Computed values

Formula & Symmetry & System & Functional & Remark & Substitution energy [eV] \\
\hline
In4Sn & C2/m, #12 & Mg on the Sn site, on 1 of 6 sublattice sites & PET-OMat-S (machine-learned potential) & doubtful: it relaxed to a cell whose proportions differ from the given one's by over 8% & 0.19 \\
Hf5Si4 & P41212, #92 & Sb on the Si site (site 1 of 2), on 1 of 16 sublattice sites & optB88-vdW & doubtful: it includes the strain energy of another functional's geometry & 1.43 \\
AgAlO2 & Pna21 & Cd substituting for Al, 1 in 8 & r²SCAN+rVV10 & - & 7.29 \\
Ti4InGeN2 & P-6m2, #187 & S on the N site, on 1 of 8 sublattice sites & LDA & doubtful: it includes the strain energy of another functional's geometry & 2.61 \\
V7Mo & R-3m, #166 & Fe on the Mo site, on 1 of 4 sublattice sites & PBEsol & - & -0.42 \\
MoCr7 & R-3m, #166 & vanadium on the Cr site (site 3 of 3), on 1 of 28 sublattice sites & r2SCAN & doubtful: the reference from which the result counts may be unsound & -0.70 \\
γ-Ge3N4 & - & Be on the Ge site (6-fold site), on 1 of 12 sublattice sites & r2SCAN & - & 0.92 \\
SrIn2P2 & R-3m, #166 & Sn on the P site, on 1 of 14 sublattice sites & vdW-DF3-opt1 & doubtful: it includes the strain energy of another functional's geometry & 1.38 \\
Au6Zn8Sn & R-3, #148 & Ni on the Zn site (6-fold site), on 1 of 16 sublattice sites & r2SCAN & doubtful: it includes the strain energy of another functional's geometry & 1.04 \\
La8Sb5Te & I-4, #82 & Pb on the Sb site (site 2 of 2), on 1 of 10 sublattice sites & SevenNet-l3i5 (machine-learned potential) & - & 1.16 \\
ordered CrW0.5Mo0.5C2 & Pmm2, #25 & Ni on the Cr site (site 2 of 2), on 1 of 8 sublattice sites & BEEF-vdW & doubtful: it includes the strain energy of another functional's geometry & 2.40 \\
NiAl8 & I4/mmm & Si substituting for Al (next to 11 Al and 1 Ni), 1 in 24 & revTPSS & doubtful: it includes the strain energy of another functional's geometry & 0.12 \\